crystal  space group  functional  remark  result
layered perovskite NaLaTiO4  -  r²SCAN  -  highest phonon frequency 921 cm-1; highest longitudinal phonon frequency at gamma 921 cm-1; mean phonon frequency 310 cm-1; Debye temperature of the mean phonon frequency 595 K; widest phonon gap 46 cm-1; zero point energy 57.7 meV/atom
6H-Ba3Cr2MoO9  -  r²SCAN+U  -  highest phonon frequency 756 cm-1; mean phonon frequency 332 cm-1; Debye temperature of the mean phonon frequency 636 K; widest phonon gap 38 cm-1; zero point energy 61.7 meV/atom; isochoric specific heat at 298 K 0.390 J/(g K)
CoU2S5  C2/c  r²SCAN  may be too low, without LO-TO splitting  highest phonon frequency 336 cm-1
Ag2FeScO4  P-3m1  r²SCAN+U  -  highest phonon frequency 700 cm-1; mean phonon frequency 307 cm-1; Debye temperature of the mean phonon frequency 590 K; widest phonon gap 0 cm-1; zero point energy 57.2 meV/atom; isochoric specific heat at 298 K 0.424 J/(g K)
CaPt3O6  Cmmm  r²SCAN  -  highest phonon frequency 718 cm-1; highest longitudinal phonon frequency at gamma 685 cm-1; mean phonon frequency 387 cm-1; Debye temperature of the mean phonon frequency 743 K; widest phonon gap 0 cm-1; zero point energy 72.1 meV/atom
Mg(BF4)2  C2/m  r²SCAN+rVV10  -  highest phonon frequency 1319 cm-1; highest longitudinal phonon frequency at gamma 1318 cm-1; mean phonon frequency 460 cm-1; Debye temperature of the mean phonon frequency 883 K; widest phonon gap 213 cm-1; zero point energy 85.6 meV/atom
Ba2MgSbAs  Cmc21  r²SCAN+rVV10  -  highest phonon frequency 269 cm-1; highest longitudinal phonon frequency at gamma 269 cm-1; mean phonon frequency 118 cm-1; Debye temperature of the mean phonon frequency 226 K; widest phonon gap 31 cm-1; zero point energy 21.9 meV/atom
MnIrS3  R-3  r²SCAN  -  highest phonon frequency 391 cm-1; mean phonon frequency 231 cm-1; Debye temperature of the mean phonon frequency 444 K; widest phonon gap 16 cm-1; zero point energy 43.0 meV/atom; isochoric specific heat at 298 K 0.323 J/(g K)
orthorhombic Ca2Sn  -  r²SCAN  -  highest phonon frequency 220 cm-1; mean phonon frequency 129 cm-1; Debye temperature of the mean phonon frequency 247 K; widest phonon gap 0 cm-1; zero point energy 24.0 meV/atom; isochoric specific heat at 298 K 0.363 J/(g K)
Ge(SO4)2  C2/c  r²SCAN+rVV10  -  highest phonon frequency 1424 cm-1; highest longitudinal phonon frequency at gamma 1424 cm-1; mean phonon frequency 532 cm-1; Debye temperature of the mean phonon frequency 1020 K; widest phonon gap 237 cm-1; zero point energy 98.9 meV/atom
Tl2B2Se7  C2/c  r²SCAN+rVV10  -  highest phonon frequency 658 cm-1; highest longitudinal phonon frequency at gamma 658 cm-1; mean phonon frequency 208 cm-1; Debye temperature of the mean phonon frequency 398 K; widest phonon gap 280 cm-1; zero point energy 38.6 meV/atom
Th(NO3)2(OH)2·2H2O  C2/c  r²SCAN+rVV10  -  highest phonon frequency 3684 cm-1; highest longitudinal phonon frequency at gamma 3684 cm-1; mean phonon frequency 868 cm-1; Debye temperature of the mean phonon frequency 1665 K; widest phonon gap 1821 cm-1; zero point energy 161.4 meV/atom
TbNbO4  C2/c  r²SCAN  -  highest phonon frequency 843 cm-1; highest longitudinal phonon frequency at gamma 843 cm-1; mean phonon frequency 362 cm-1; Debye temperature of the mean phonon frequency 695 K; widest phonon gap 43 cm-1; zero point energy 67.3 meV/atom
marcasite-type RuSb2  -  r²SCAN  may be too low, without LO-TO splitting  highest phonon frequency 257 cm-1
Mg3SeS2  Immm  r²SCAN  -  highest phonon frequency 384 cm-1; highest longitudinal phonon frequency at gamma 384 cm-1; mean phonon frequency 205 cm-1; Debye temperature of the mean phonon frequency 393 K; widest phonon gap 0 cm-1; zero point energy 38.1 meV/atom
Co2MnAl  Fm-3m  r²SCAN  -  highest phonon frequency 377 cm-1; mean phonon frequency 255 cm-1; Debye temperature of the mean phonon frequency 488 K; widest phonon gap 54 cm-1; zero point energy 47.3 meV/atom; isochoric specific heat at 298 K 0.438 J/(g K)